When gaseous ReH3⁺ (quartet, cation of: rhenium trihydride) is calculated with ωB97X-D3(BJ), the stockholder (Hirshfeld) charge on Re is 0.91 e, the Hirshfeld (stockholder) charge of each H atom is 0.03 e, the unpaired spin population on rhenium from Hirshfeld analysis is 2.96 and the Hirshfeld spin density on each hydrogen atom is 0.01.

We ran ωB97X-D3(BJ) on gaseous ReCl⁺ (sextet, cation of: rhenium monochloride) and found that its stockholder (Hirshfeld) charge on Re is 0.95 e, its stockholder (Hirshfeld) charge on Cl is 0.05 e, its unpaired spin population on rhenium from Hirshfeld analysis is 4.71 and its unpaired spin population on chlorine from Hirshfeld analysis is 0.29.

When gaseous ReO2H⁺ (doublet, cation of: hydridodioxorhenium) is calculated with ωB97X-D3(BJ), the stockholder (Hirshfeld) charge on Re is 1.15 e, the Hirshfeld (stockholder) charge of each O atom is -0.10 e, the stockholder (Hirshfeld) charge on H is 0.05 e, the unpaired spin population on rhenium from Hirshfeld analysis is 0.82, the Hirshfeld spin density on each oxygen atom is 0.09 and the unpaired spin population on hydrogen from Hirshfeld analysis is 0.01.

When gaseous ReO3Br (name: bromotrioxorhenium) is calculated with ωB97X-D3(BJ), the stockholder (Hirshfeld) charge on Re is 0.83 e, the Hirshfeld (stockholder) charge of each O atom is -0.27 e and the stockholder (Hirshfeld) charge on Br is -0.03 e.